Calculated properties

formula, space group, system, method, remark, result
NbAs (niobium arsenide), I4₁md, +1% (001) biaxial strain, DFT (PBEsol), -, energy relative to the unstrained structure 3.511 meV per atom; mean in-plane normal stress in the tension-positive convention 3.278 GPa
ZrSi₅N₈, Pm, "+3% biaxial strain in (010), no Poisson relaxation", PET-OMAD-S (machine-learned potential), -, energy relative to the unstrained structure 30.12 meV per atom; mean in-plane normal stress in the tension-positive convention 13.31 GPa
ordered In₀.₅Ga₀.₅N, P3m1, -1.5% (112̄0) biaxial strain, PET-OMAD-S (machine-learned potential), -, energy relative to the unstrained structure 5.268 meV per atom; mean in-plane normal stress in the tension-positive convention -4.163 GPa
In₆As₅N, P31m, +2.4% (0001) biaxial strain, DFT-LDA, -, energy relative to the unstrained structure 11.83 meV per atom; mean in-plane normal stress in the tension-positive convention 3.034 GPa
WMo3S8, Pmm2, +5.4% shear strain between [100] and [010], PET-OMat-S+D3(BJ) (machine-learned potential), -, energy relative to the unstrained structure 1.813 meV per atom; shearing stress 0.533 GPa
AlB₃N₂P₂, -, "two-dimensional structure, under an in-plane biaxial strain of +1.5%", DFT (PBEsol), -, energy relative to the unstrained structure 5.665 meV per atom; avg. in-plane σ_2D (tension > 0) 3.246 N/m
Mo₂W₂Se₅Te₃, P3m1, sheared by +1.2% between the [112̄0] and [11̄00] axes, PBE+D3(BJ), -, energy relative to the unstrained structure 0.672 meV per atom; shearing stress 0.834 GPa
ordered W₀.₈₇₅Mo₀.₁₂₅, C2/m, +1% (001) biaxial strain, GFN1-xTB (tight binding), -, energy relative to the unstrained structure 4.889 meV per atom; mean in-plane normal stress in the tension-positive convention 4.317 GPa
SnCSi6, P-42m, +2.25% uniaxial strain along [001], DFT (PBE), -, energy relative to the unstrained structure 3.195 meV per atom; uniaxial stress σ (positive in tension) 2.437 GPa
K5CuSe3, P-62m, +0.75% biaxial strain in the (0001) plane, PET-OMat-S (machine-learned potential), -, energy relative to the unstrained structure 0.587 meV per atom; mean in-plane normal stress in the tension-positive convention 0.337 GPa
TiTaW2Co12, Amm2, "+1.5% biaxial strain in the (001) plane, other dimensions held", PET-OMat-S (machine-learned potential), -, energy relative to the unstrained structure 8.657 meV per atom; mean in-plane normal stress in the tension-positive convention 7.596 GPa
intermetallic Cu₄In₃Sn, Pmm2, "+2.4% strain along [001], no Poisson relaxation", r2SCAN meta-GGA, doubtful, energy relative to the unstrained structure 4.118 meV per atom
intermetallic MnFe₂Ni₉, P4/mmm, "+2.25% biaxial strain in (001), no Poisson relaxation", MACE-MPA-0 (machine-learned potential), -, energy relative to the unstrained structure 14.68 meV per atom; mean in-plane normal stress in the tension-positive convention 8.727 GPa
CrPS₄, -, "two-dimensional structure, under an in-plane biaxial strain of +0.5%", PET-OMat-S (machine-learned potential), -, energy relative to the unstrained structure 0.338 meV per atom; avg. in-plane σ_2D (tension > 0) 0.323 N/m
stishovite (SiO₂), P4₂/mnm, uniaxially strained by -1.5% along [100], non-SCC DFTB (tight binding), -, energy relative to the unstrained structure 1.641 meV per atom; uniaxial stress σ (positive in tension) -4.635 GPa
PbRu₃O₈ (lead ruthenium oxide), Cmmm, -1% (001) biaxial strain, SevenNet-0 (machine-learned potential), -, energy relative to the unstrained structure 1.487 meV per atom; mean in-plane normal stress in the tension-positive convention -2.046 GPa
Mo₃WS₆Se₂, Pmm2, sheared by +1.2% between the [100] and [001] axes, PBE+D3(BJ), -, energy relative to the unstrained structure 0.698 meV per atom; shearing stress 1.035 GPa
ScInNb₂O₈ (scandium indium niobium oxide), P2, sheared by +4.5% between the [001] and [010] axes, DFT (PBEsol), -, energy relative to the unstrained structure 4.607 meV per atom; shearing stress 2.716 GPa
Ba₂ZrSnO₆ (barium zirconium tin oxide), P4/mmm, uniaxially strained by -2% along [001], rigid-ion Morse (force field), -, energy relative to the unstrained structure 5.385 meV per atom; uniaxial stress σ (positive in tension) -6.155 GPa
In₆P₅As, C222, "-2.4% biaxial strain in (001), no Poisson relaxation", DFT-LDA, -, energy relative to the unstrained structure 14.90 meV per atom; mean in-plane normal stress in the tension-positive convention -4.114 GPa
La₂ZnTiO₆ (lanthanum zinc titanium oxide), R3̄, -2% (0001) biaxial strain, CHGNet 0.3.0 (machine-learned potential), -, energy relative to the unstrained structure 8.001 meV per atom; mean in-plane normal stress in the tension-positive convention -5.185 GPa
TlSbPBr, R3m, +1.6% (0001) biaxial strain, PET-OMAD-S (machine-learned potential), -, energy relative to the unstrained structure 1.758 meV per atom; mean in-plane normal stress in the tension-positive convention 0.631 GPa
MgZr₂O₅ (magnesium zirconium oxide), Cmcm, +0.75% (001) biaxial strain, MACE-MPA-0 (machine-learned potential), -, energy relative to the unstrained structure 1.395 meV per atom; mean in-plane normal stress in the tension-positive convention 2.093 GPa
La₃NbO₇ (lanthanum niobium oxide), Cmcm, -2.4% (001) biaxial strain, r2SCAN meta-GGA, -, energy relative to the unstrained structure 14.92 meV per atom; mean in-plane normal stress in the tension-positive convention -6.588 GPa
In₅GaAs₆ (indium gallium arsenide), Cm, "+3.6% biaxial strain in (001), no Poisson relaxation", r2SCAN meta-GGA, -, energy relative to the unstrained structure 28.85 meV per atom; mean in-plane normal stress in the tension-positive convention 4.340 GPa
PbB₂GeO₆, R3̄, "-1.5% biaxial strain in (0001), no Poisson relaxation", DFT (PBE), doubtful, energy relative to the unstrained structure 6.388 meV per atom
SiGe, Iba2, +2.4% biaxial strain in the (001) plane, MACE-MPA-0 (machine-learned potential), -, energy relative to the unstrained structure 9.422 meV per atom; mean in-plane normal stress in the tension-positive convention 3.079 GPa
K₄SbTaO₆, P3, "-4.5% strain along [0001], no Poisson relaxation", SevenNet-l3i5+D3(BJ) (machine-learned potential), -, energy relative to the unstrained structure 14.67 meV per atom; uniaxial stress σ (positive in tension) -6.526 GPa
Sr₂AlNbO₆ (strontium aluminum niobium oxide), P4/mmm, -1.6% (001) biaxial strain, CHGNet 0.3.0+D3(BJ) (machine-learned potential), -, energy relative to the unstrained structure 7.657 meV per atom; mean in-plane normal stress in the tension-positive convention -6.218 GPa
Zn₃Cd₃C₂Te₂, Cmm2, +3.6% (001) biaxial strain, DFT (PBE), -, energy relative to the unstrained structure 17.02 meV per atom; mean in-plane normal stress in the tension-positive convention 3.429 GPa
cubic La2O3, Ia-3, +1.6% biaxial strain in the (111) plane, r2SCAN meta-GGA, -, energy relative to the unstrained structure 5.438 meV per atom; mean in-plane normal stress in the tension-positive convention 2.902 GPa
CuPt-ordered In₀.₅Ga₀.₅Sb, -, +2% (0001) biaxial strain, DFT (PBEsol), -, energy relative to the unstrained structure 6.894 meV per atom; mean in-plane normal stress in the tension-positive convention 1.752 GPa